| Compound | Space group | System | Theory | Remark | Formation energy per atom [eV/atom] |
|---|---|---|---|---|---|
| orthorhombic TaNbO4 | Cmmm | - | DFT (PBEsol) | doubtful: it includes the strain energy of another functional's geometry | -2.64 |
| orthorhombic LiNbSO | Pmm2 | - | DFT (PBEsol) | doubtful: it includes the strain energy of another functional's geometry | -1.52 |
| BAlSb2 | R3m | - | DFT (PBE) | - | 0.30 |
| hexagonal In2GaAlO6 | P-6m2 | - | DFT (PBE) | - | -1.95 |
| Zr3SnS8 | - | two-dimensional (2D) nanosheet | r2SCAN meta-GGA | - | -1.43 |
| monoclinic AuAg9InSb | Pm | - | MACE-MPA-0 (machine-learned potential) | - | -0.02 |
| hexagonal KCo2Zn9 | P6/mmm | - | MACE-MPA-0 (machine-learned potential) | - | 0.05 |
| TiMoSi4 | Amm2 | - | DFT (PBEsol) | - | -0.43 |
| Bi3SbS6 | - | two-dimensional (2D) nanosheet | DFT-LDA | - | -0.38 |
| triclinic BaYFe4O7 | P1 | - | PBE+U | - | -2.26 |
| In2GeSiO7 | Cm | - | r2SCAN+D3(BJ) | doubtful: it includes the strain energy of another functional's geometry | -2.17 |
| cubic perovskite strontium tin oxide | - | - | r2SCAN meta-GGA | - | -2.48 |
| monoclinic Ga6N5P | Cm | - | PW91 | doubtful: it includes the strain energy of another functional's geometry | -0.46 |
| tetragonal Al2MnCo | P4/mmm | - | PET-OMat-S (machine-learned potential) | - | -0.44 |
| BaTe3 | P-421m | - | DFT (PBEsol) | - | -0.90 |
| monoclinic ScAlN2 | C2/m | - | TPSS | doubtful: it includes the strain energy of another functional's geometry | -1.54 |
| orthorhombic ZrMoCu6 | Pmm2 | - | DFT (PBE) | - | 0.06 |
| trigonal InGa3Se3S | P3m1 | - | PBE+D3(BJ) | - | -0.56 |
| hexagonal Co2AlNi | P-6m2 | - | LAK | doubtful: it includes the strain energy of another functional's geometry | -0.03 |
| tetragonal SrTi2ZrO6 | P4/mmm | - | r2SCAN meta-GGA | - | -3.05 |
| trigonal FeHg2F6 | P-3m1 | - | PBE+U | - | -1.96 |
| ZnRuP2 | R3m | - | DFT (PBEsol) | - | -0.01 |
| hexagonal LiAg3 | P63/mmc | - | rSCAN | doubtful: it includes the strain energy of another functional's geometry | -0.12 |
| monoclinic In4N2PSb | Cm | - | PET-OMat-S (machine-learned potential) | - | 0.19 |
| tetragonal Co3BN3 | P4/mmm | - | r2SCAN meta-GGA | not the ground state; doubtful: it includes the strain energy of another functional's geometry | 0.27 |
| Cd2Hg3Se2Te3 | Cm | - | SevenNet-l3i5 (machine-learned potential) | - | -0.32 |
| monoclinic W2Mo2S7Se | Cm | - | PBE+D3(BJ) | - | -0.95 |
| monoclinic TaNb2AsO10 | Pm | - | r2SCAN meta-GGA | - | -2.45 |
| tetragonal HfGeSi4P8 | I-4 | - | DFT (PBEsol) | - | -0.09 |
| monoclinic Be5CoO6 | Cm | - | r2SCAN meta-GGA | not the ground state; doubtful: it includes the strain energy of another functional's geometry | -2.57 |
| trigonal Hf2S2SeTe | P3m1 | - | DFT-LDA | - | -1.31 |
| trigonal Pb3Zn3SSe5 | P3m1 | - | DFT (PBEsol) | - | -0.46 |